clean W(110) surface, reaction MoF6 → MoF5* + F* at a full inhibitor layer of acetic acid (bound by AcOH → C2H3O2* + ½ H2; 7.4 per nm²), 1.48 nm² cell by r2SCAN+rVV10 (remark: the inhibitors move aside, over an unknown barrier) -> transition-state Mo–F distance (reacting atoms) 1.97 angstrom, transition-state F–W distance (reacting atoms) 2.84 angstrom
clean Mo(110) surface, reaction MoOF4 → MoOF3* + F* at a full inhibitor layer of (dimethylamino)trimethylsilane (bound by SiMe3(NMe2) → SiC5H14N* + ½ H2; 2.0 per nm²), 1.54 nm² cell by r2SCAN+rVV10 (remark: the inhibitors move aside, over an unknown barrier) -> reacting Mo-F distance at the transition state (shorter of two) 2.19 angstrom, reacting Mo-F distance at the transition state (longer of two) 2.62 angstrom, r‡(Mo–Mo) of the reacting pair 3.11 angstrom